Simulation summary

interstitial hydrogen near the interface between amorphous Y<sub>2</sub>O<sub>3</sub> and the underlying amorphous SiO<sub>2</sub>, 3.7 Å inside a-Y<sub>2</sub>O<sub>3</sub> from interface 1, coordinated by 1 O (q = +1) or 3 Y (q = -1) by hybrid DFT (HSE06) (remark: one site in one model; a metastable level; includes a wider rearrangement of the stack; the H stays a proton, with its electrons on the stack's own atoms; its depth differs with its charge; this method missed its lab check) -> thermodynamic transition level ε(+1/0) relative to the valence band maximum of amorphous Y<sub>2</sub>O<sub>3</sub> 4.44 eV, E<sub>c</sub> − E(+1/0), amorphous Y<sub>2</sub>O<sub>3</sub> 0.71 eV, thermodynamic transition level ε(+1/0) relative to the valence band maximum of amorphous SiO<sub>2</sub> 6.00 eV, E<sub>c</sub> − E(+1/0), amorphous SiO<sub>2</sub> 1.48 eV, thermodynamic transition level ε(0/-1) relative to the valence band maximum of amorphous Y<sub>2</sub>O<sub>3</sub> 1.57 eV, E<sub>c</sub> − E(0/-1), amorphous Y<sub>2</sub>O<sub>3</sub> 3.59 eV